Computed values

Q: What does DFT (PBE) give for neutral H in an interstitial position in Al2AsGa3P4 (Cm) (supercell size: 30 atoms, reference: pure elements) (remark: doubtful: it includes the strain energy of another functional's geometry)?
A: The formation energy is 2.03 eV.